First-principles data

| Formula | Symmetry | System | Method | Remark | Result |
|---|---|---|---|---|---|
| Zr5ZnSn3 | P63/mcm | r2SCAN structure | PBEsol + Boltzmann transport with a constant mean free path | the same calculation in r2SCAN missed its lab check; so anisotropic that a polycrystal's value can lie far from the mean | 295 K ordinary Hall coeff. (low field, B along a, − for electrons, + for holes) -3.16 ×10⁻¹⁰ m³/C; ordinary Hall resistivity per unit field ρH/B at 295 K for weak B along c (negative for electron-like conduction) 14.0 ×10⁻¹⁰ m³/C; directionally averaged low-field Hall coefficient R0 at T = 295 K 2.57 ×10⁻¹⁰ m³/C |
| amorphous In-Ga-Zn oxide (In:Ga:Zn = 2:1:2) | - | In atom (bonded to 5 O; 3.54 Å from the defect) at an O vacancy holding two H (charge +2; as one H on metal and a hydroxyl; the missing O was bonded to 1 In, 1 Ga and 2 Zn; nearest metals Zn at 1.8 Å, Zn at 2.0 Å, Ga at 2.2 Å, In at 2.9 Å and Zn at 3.3 Å) | HSE06 on r2SCAN geometries | such values missed their lab check, which had only other elements; a learned potential made the glass | indium-115 quadrupolar coupling C_Q 190 MHz |
| amorphous In-Ga-Zn oxide (In:Ga:Zn = 1:1:4) | - | O atom (of a hydroxyl; neighbours Zn at 1.96 Å (which has 4 O), Zn at 2.01 Å (4 O), In at 2.36 Å (5 O); H at 0.980 Å; 0.98 Å from the defect) at interstitial H (charge +1; as a hydroxyl; nearest metals Zn at 2.3 Å, Zn at 2.4 Å, Zn at 2.5 Å, Zn at 2.6 Å and In at 2.7 Å) | LAK with a full core hole on r2SCAN geometries | such values missed their lab check; a learned potential made the glass | O K-edge NEXAFS onset shift referenced to the same atom without the defect 2.50 eV; ΔE_centroid (O K-edge XAS, relative to the same atom without the defect) 0.90 eV |
| homogeneous gas reaction WO2Cl2 + SiH4 → WO(SiH3)(OH)Cl2 (addition route) | - | - | r2SCAN-D4//ωB97X-D3(BJ) | not checked against measurements | 298 K reaction enthalpy 49.4 kJ mol⁻¹ |
| interstitial hydrogen in amorphous indium gallium zinc oxide (In:Ga:Zn = 5:1:6) | - | site-averaged | HISS | a learned potential made the glass; not checked against measurements; leaves out levels buried in the valence band, so may be too shallow; some of its traps are shallow in r2SCAN, and may ionise in a larger cell | filled Kohn-Sham defect level relative to the conduction band minimum (charge -1, as a hydroxyl beside two trapped electrons) -1.17 eV |
| BaGa4 | #139 | r2SCAN-relaxed structure | r2SCAN with spin–orbit coupling + Boltzmann transport with a constant relaxation time | the same calculation in r2SCAN missed its lab check on Hall coefficients for a constant mean free path; the mean Hall coefficient's sign depends on the scattering that is assumed | 295 K ordinary Hall coeff. (low field, B along a, − for electrons, + for holes) 2.92 ×10⁻¹⁰ m³/C; ordinary Hall resistivity per unit field ρH/B at 295 K for weak B along c (negative for electron-like conduction) -0.117 ×10⁻¹⁰ m³/C; directionally averaged low-field Hall coefficient R0 at T = 295 K 1.91 ×10⁻¹⁰ m³/C |
| aqueous cleavage of the Si-O bond of Si(OSiH3)2F-OSiH3 (a cluster model of SiO2) by water (helped by NH4⁺) | - | 3 additional explicit H₂O, etchant at 1 mol L⁻¹, associative reaction path | ωB97M-V/SMD//B3LYP-D4 | this method missed its lab check | Eel(reactant complex) − Eel(separated reactants) -37.7 kJ mol⁻¹; electronic energy of the first saddle point (Si–O bond formation) measured from the separated reactants -18.6 kJ mol⁻¹; electronic energy of the first intermediate (adduct) relative to the separated reactants -28.7 kJ mol⁻¹; electronic energy change from the isolated reactants to transition state 2 (hydrogen transfer) -13.7 kJ mol⁻¹; electronic energy of the second intermediate (adduct) relative to the isolated reactants -16.9 kJ mol⁻¹; ΔEel of the H-transfer transition state TS3 vs. separated reactants -8.1 kJ mol⁻¹ |
| O vacancy in the near-interface region of SiO2 on strained Si0.5Ge0.5(001) (matched to Si) | - | d = 0.7 Å from interface 2 into a-SiO2, local coordination 2 × Si | TASK | one site in one model; shallow levels aren't counted | thermodynamically stable charge state for all Fermi levels in the Si0.5Ge0.5 gap 0.00 e |
| Al2O3 on (0001) Al0.25Ga0.75N | - | Al atom (bonded to 4 O at 1.73 to 1.80 Å; 2.5 Å from the defect's centre; 4.2 Å into the amorphous Al2O3 from the interface at the N face (000-1) of Al0.25Ga0.75N) at an O vacancy (charge +2; 3.2 Å into the amorphous Al2O3 from the interface at the N face (000-1) of Al0.25Ga0.75N) in a stack | HSE06 ΔSCF | atoms' shifts narrowly missed their lab check; one small model of the interface; the glass has partly ordered; includes a wider rearrangement of the stack; atoms move off their sites; the frozen core made Al's shifts 12% off in test molecules | ΔEB(Al 2p) relative to the same atom in the defect-free system 0.53 eV |
| bare Si(100) slab with p(2×2) dimer buckling | - | Si atom (bonded to 3 H and N) of intact adsorbed SiH3(NiPr2), adsorbed at an areal density of 0.85/nm² | r2SCAN+rVV10 | at best metastable, as a reacted form is lower | minimum bond distance r_min(Si–H) 1.47 Å; maximum bond distance r_max(Si–H) 1.61 Å; bond distance R(Si–N) 1.69 Å; height above the topmost non-hydrogen atom of the adsorbate-free surface 2.4 Å |
| N on O's site in amorphous In-Zn oxide (In:Zn = 1:5) | - | mean over sites, Fermi level at the conduction band minimum, against ½N2 and ½O2 | HSE06 (relaxed in HSE06) | a learned potential made the glass; not checked against measurements, and a related check on crystals missed | formation energy of the defect in the +1 charge state 5.25 eV; formation energy of the defect in the 0 charge state 4.72 eV; formation energy of the defect in the -1 charge state 4.03 eV |
| amorphous SiO2 surface with 4.1 OH groups per nm² | - | band of the O-H stretch of weakly hydrogen-bonded OH bonded to Si (the higher in wavenumber of 2 such; one mode per cell) at the reacting site before the step O-H* + O-MoCl4* → (O)2MoCl3* + HCl (earlier: MoCl5 binds at O-H and loses Cl as HCl), supercell cross-section 1.5 nm² | r2SCAN+rVV10 | such values missed their lab check in r2SCAN+rVV10; one small patch, and a learned potential made the glass | harmonic frequency 3745 1/cm; harmonic band position after H → D exchange 2727 1/cm |
| β-Ga2O3 | - | Ga_i defect, spin magnetic moments of 1 and 0 μB in charge states +2 and +1, respectively | HSE06 hybrid DFT | one charge is never the lowest (negative U); from an extrapolated curve; such barriers missed their lab check, and real ones can be far lower | classical electron trapping barrier from configuration-coordinate potential energy curves, defect charge +2 before capture 0.02 eV; Marcus electron-capture barrier, q = +2 0.04 eV |
| the gas-phase addition MoO2Cl2 + HCHO → Mo(HCOO)(OH)Cl2 | - | - | transition-state theory with Eckart tunneling on ωB97M-V//ωB97X-D3(BJ) | not checked against measurements; needs a change of spin, so may be far slower; may be far slower at low pressure | base-10 logarithm of the high-pressure-limit probability of reaction per collision on the singlet potential energy surface at 100 °C -33.8; base-10 logarithm of the high-pressure-limit probability of reaction per collision on the singlet potential energy surface at 200 °C -28.4; base-10 logarithm of the high-pressure-limit probability of reaction per collision on the singlet potential energy surface at 300 °C -24.7; base-10 logarithm of the high-pressure-limit probability of reaction per collision on the singlet potential energy surface at 400 °C -21.9 |
| amorphous Ga-Zn mixed oxide with a molar Ga-to-Zn ratio of 1:2 | - | Zn atom (bonded to 4 O; 3.48 Å from the defect) at an O vacancy holding one H (charge -1; as H on metal; the missing O was bonded to 4 Zn; nearest metals Zn at 1.6 Å, Zn at 1.8 Å, Zn at 1.9 Å, Zn at 2.1 Å and Zn at 2.9 Å) | HSE06 on r2SCAN geometries | such values missed their lab check; a learned potential made the glass; it may ionize in a larger cell; metals trap two of the electrons, and in HSE06 such forms are almost never as stable as charge +1 | ⁶⁷Zn quadrupolar coupling constant C_Q 9.4 MHz |
| As dangling bond (backed by one As, one Ga and one In) with O in place of the As near the interface of Al2O3 on As-terminated In0.5Ga0.5As(001) | - | 0.9 Å beneath the top (001) surface of In0.5Ga0.5As, As-terminated, in contact with Al2O3, interface 1 | HISS | one site in one model; a metastable level in HSE06; the same calculation in HSE06 missed its lab check | trap energy ET − EV for the 0/-1 transition, with respect to the In0.5Ga0.5As valence band 0.58 eV |
| aqueous cleavage of the Si-C bond of SiF-CH2 at a corner of the cage Si4(CH2)6, whose other corners bear H (a cluster model of SiC) by water | - | in neat water with 3 additional explicit waters, associative route | ωB97M-V/C-PCM//B3LYP-D4 | this method missed its lab check | Gibbs free energy of association of the separated reactants into the reactant complex at 25 °C 30.1 kJ mol⁻¹; ΔG‡(TS1) vs. separated reactants (Si–O formation, 25 °C) 129.1 kJ mol⁻¹; free-energy difference at 25 °C (first intermediate, an adduct, minus separated reactants) 119.5 kJ mol⁻¹; ΔG(IM2) relative to isolated reactants (adduct, T = 25 °C) 161.7 kJ mol⁻¹; Gibbs energy of the third transition state relative to the separated reactants (Si-C breaks and H transfer, 25 °C) 201.7 kJ/mol; ΔG(separated reactants → product complex) at 25 °C -56.1 kJ mol⁻¹ |
| atomic F adsorbed on GaN(10-10), with one F on each top Ga and one H on each top N | - | areal density of adsorbates: 1.01 nm⁻² | r2SCAN+rVV10 | the program warned about an electronic state; a self-trapped state could be lower; the gap nearly closes, so it's sensitive to the cell and method | dispersion component of the adsorption energy from the nonlocal correlation functional -0.10 eV; ZPE change on adsorption 0.06 eV; largest harmonic wavenumber of the adsorbed species 595 1/cm |
| gas-phase transition state leading from WCl5 + HOSiH2OSiH2OH to W(OSiH2OSiH2OH)Cl4 + HCl | - | doublet path; second reactant: a molecular model of a pair of neighbouring silanols; surface modeled: silica | ωB97X-D3(BJ) | - | interatomic distance R(W-Cl) of the cleaving bond 2.58 Å; Mayer bond order of the breaking W–Cl bond 0.54; interatomic distance R(H-O) of the cleaving bond 1.29 Å; Mayer bond order of the breaking H–O bond 0.31; d(W–O) of the forming bond 1.97 Å; Mayer's bond order for the nascent tungsten-oxygen bond 0.77 |
| one added water molecule (whole or as two hydroxyls) in amorphous In-Zn oxide (In:Zn = 1:1) | - | at a site beside a void where it rests at charge 0 as two hydroxyls, with O bonded to Zn at 1.95 Å, Zn at 2.12 Å, In at 2.15 Å, and O bonded to Zn at 2.01 Å, Zn at 2.14 Å, Zn at 2.23 Å, Fermi level at the conduction band minimum, against water vapour | r2SCAN meta-GGA | a learned potential made the glass; not checked against measurements, and a related check on crystals missed; without dispersion; one site in one model; includes a lasting rearrangement of the glass | formation energy of the defect in the 0 charge state -1.03 eV |
| tetragonal P42/nmc ZrO2 with Al substituting 18.8% of the cation sites and charge-compensating vacancies on 4.69% of the O sites | - | stress-free, Zr26Al6O61 SQS supercell, one configuration | HSE06 hybrid DFT | not checked against measurements; the tetragonal cell is distorted, and is tetragonal only on average | theoretical Eg (counting any defect levels) 5.2 eV |
| Rh | Fm-3m | P trapped at a vacancy, P next to 12 Rh, including the vacancy's formation, P taken from P2 gas | r2SCAN+rVV10 on rescaled r2SCAN geometries | not checked against measurements; it has a very soft mode at the vacancy, so its vibrations are rough | ZPE-corrected solution energy (ZPE from r2SCAN) -1.49 eV |
| bare Mo(110) surface | - | Mg atom (bonded to 2 C, and to 4 Mo of the surface) of intact adsorbed MgCp2, adsorbed at an areal density of 0.89/nm² | PBEsol ΔSCF on r2SCAN+rVV10 geometries | not checked against measurements; partly dissociated, with a bond stretched by over 18% | core-level Mg 2p3/2 binding-energy shift (relative to Mg bonded to 10 C in gaseous MgCp2, after adding the adsorbate-free surface's work function) -2.09 eV |
| bare W(110) | - | reaction C5H13O2Si* → C3H7* + C2H6O2Si* at a full inhibitor layer of trimethoxy(propyl)silane (bound by Si(nPr)(OMe)3 → SiC5H13O2* + CH2O* + ½ H2; 2.0 per nm²), 1.48 nm² cell | rev-vdW-DF2//r2SCAN+rVV10 | r2SCAN+rVV10 missed its lab check on layers' densities and losses; the products may lie far above their lowest places | ΔE_rxn to the adsorbed products 1.08 eV |